Simulation summary

With the learned potential PET-MAD (on structures that it relaxed and DFT didn't), we obtain for monoclinic Li2CO3 (ion: Li, by: vacancy) a vacancy-mediated Li migration barrier (MLIP) of 0.23 eV and a Li vacancy migration barrier for 3D diffusion (machine-learning potential) of 0.35 eV.